Simulation summary

Compound, System, Method, Remark, Result
a-HfAl2O5, "one Ne atom, at one cell's bottleneck, in a ring of 4 Al, 1 Hf and 5 O atoms, centred 1.87 Å from the nearest atom of the undisturbed glass, closest contact Ne to O 2.19 Å", r²SCAN+rVV10, "not checked against measurements; a learned potential made the glass; the top is approximate, as no saddle converged", "percolation barrier for permeation through the glass, measured from the free gas 1.80 eV; activation energy for diffusion, from the most stable site to the top of the easiest path through the glass 1.15 eV; permeation-barrier zero-point correction ΔE_ZPE 0.04 eV"
amorphous GeSe2, "one Kr atom, at one cell's bottleneck, centred 2 Å from the nearest atom of the undisturbed glass, closest contact Kr to Se 3.25 Å", r²SCAN on r²SCAN+rVV10 geometries, "not checked against measurements; a learned potential made the glass; one of the path's saddles is unconfirmed, so the barrier may be too low", "percolation barrier for permeation through the glass, measured from the free gas 1.19 eV; activation energy for diffusion, from the most stable site to the top of the easiest path through the glass 1.09 eV"
amorphous Hf2Si2O5N2, "one H2O molecule, at one cell's bottleneck, in a ring of 2 Hf, 4 Si, 1 N and 5 O atoms, centred 1.72 Å from the nearest atom of the undisturbed glass, closest contact H to O 1.38 Å", PBE0-D3(BJ) on r²SCAN+rVV10 geometries, "not checked against measurements; a learned potential made the glass; for the intact gas, which may also react with the glass", "percolation barrier for permeation through the glass, measured from the free gas 0.89 eV; activation energy for diffusion, from the most stable site to the top of the easiest path through the glass 1.69 eV"
organosilicate glass (SiCOH) with one methyl group to each Si (modelled as Si22C22O33H66), "one NO molecule, at one cell's bottleneck, centred 2.22 Å from the nearest atom of the undisturbed glass, closest contact O to H 2.39 Å", PBE0-D3(BJ) on r²SCAN+rVV10 geometries, not checked against measurements; the glass is a bond-switching model; the search can miss sites where the gas takes an electron or reacts; the gas only turns or shifts at the saddle; the barrier is only a lower bound for its path; a lower path may be missing, "percolation barrier for permeation through the glass, measured from the free gas 0.19 eV; activation energy for diffusion, from the most stable site to the top of the easiest path through the glass 0.39 eV"
amorphous Sc2O3, one Kr atom, r²SCAN+rVV10, "not checked against measurements; a learned potential made the glass; in some cells a lower path may be missing, or counted from a lower form of the glass, or one of the path's saddles is unconfirmed, so the barrier may be too low", "activation energy for permeation, from the gas phase to the top of the easiest path through the glass (median of 5 cells) 5.86 eV; median ZPE-corrected permeation barrier over 5 cells, from the free gas to the highest point of the easiest path through the amorphous network 5.89 eV; 5-cell median of the bottleneck energy on the easiest diffusion path through the glass, relative to the most stable site 3.07 eV; zero-point-corrected migration barrier (maximum along the most favorable pathway through the glass, referenced to the deepest site, median of 5 simulation cells) 3.07 eV"
a-La2Si2O7, one He atom, r²SCAN on r²SCAN+rVV10 geometries, not checked against measurements; a learned potential made the glass, "activation energy for permeation, from the gas phase to the top of the easiest path through the glass (median of 5 cells) 0.96 eV; 5-cell median of the bottleneck energy on the easiest diffusion path through the glass, relative to the most stable site 0.92 eV"
a-Al2SiO5, "one Kr atom, at one cell's bottleneck, in a ring of 3 Al, 4 Si and 7 O atoms, centred 0.95 Å from the nearest atom of the undisturbed glass, closest contact Kr to Al 2.56 Å", PBE0-D3(BJ) on r²SCAN+rVV10 geometries, not checked against measurements; a learned potential made the glass; bonds of the glass change, "percolation barrier for permeation through the glass, measured from the free gas 3.12 eV; activation energy for diffusion, from the most stable site to the top of the easiest path through the glass 3.31 eV"
amorphous SnO2, "one He atom, at one cell's bottleneck, in a ring of 4 Sn and 4 O atoms, centred 1.54 Å from the nearest atom of the undisturbed glass, closest contact He to O 1.95 Å", PBE0-D3(BJ) on r²SCAN+rVV10 geometries, not checked against measurements; a learned potential made the glass; bonds of the glass change, "percolation barrier for permeation through the glass, measured from the free gas 1.43 eV; activation energy for diffusion, from the most stable site to the top of the easiest path through the glass 1.18 eV"
a-CaMgSi2O6, "one N2 molecule, at one cell's bottleneck, in a ring of 2 Ca, 1 Mg, 3 Si and 6 O atoms, centred 1.46 Å from the nearest atom of the undisturbed glass, closest contact N to O 2.38 Å", rev-vdW-DF2 on r²SCAN+rVV10 geometries, not checked against measurements; a learned potential made the glass; bonds of the glass change; a lower path may be missing, "percolation barrier for permeation through the glass, measured from the free gas 3.05 eV; activation energy for diffusion, from the most stable site to the top of the easiest path through the glass 2.19 eV"
a-MgAl2O4, "one Kr atom, at one cell's bottleneck, in a ring of 5 Al, 1 Mg and 6 O atoms, centred 1.3 Å from the nearest atom of the undisturbed glass, closest contact Kr to O 2.50 Å", rev-vdW-DF2 on r²SCAN+rVV10 geometries, not checked against measurements; a learned potential made the glass; bonds of the glass change; a lower path may be missing, "percolation barrier for permeation through the glass, measured from the free gas 5.78 eV; activation energy for diffusion, from the most stable site to the top of the easiest path through the glass 3.50 eV"
a-Si:H with 10 at.% H (H12Si108 model), "one Kr atom, at one cell's bottleneck, in a ring of 11 Si atoms, centred 0.69 Å from the nearest atom of the undisturbed glass, closest contact Kr to H 2.38 Å", r²SCAN+rVV10, not checked against measurements; a learned potential made the glass, "percolation barrier for permeation through the glass, measured from the free gas 3.70 eV; activation energy for diffusion, from the most stable site to the top of the easiest path through the glass 2.81 eV; permeation-barrier zero-point correction ΔE_ZPE 0.02 eV"